At the ωB97X-D3(BJ) level, the gas-phase ligand exchange YCl3 + BH3 → YHCl2 + BH2Cl shows a length of the newly formed Y–H bond in the first product of 1.97 angstrom, a BO_Mayer(Y–H) of the new bond in product 1 of 0.95 and a Hirshfeld partial charge on the Y atom of the first product of 0.86 e.

At the ωB97X-D3(BJ) level, gaseous YH⁻ (doublet, anion of: yttrium monohydride) shows a r(Y-H) of 2.053 angstrom.

At the ωB97X-D3(BJ) level, gaseous YHCl2⁺ (doublet, cation of: dichlorohydridoyttrium) shows a r(Y-H) of 2.722 angstrom, a r(Y-Cl) (center to ligand) of 2.340 angstrom, an angle Cl-Y-Cl of 115 deg and an angle between the Y–Cl and Y–H bonds of 97 deg.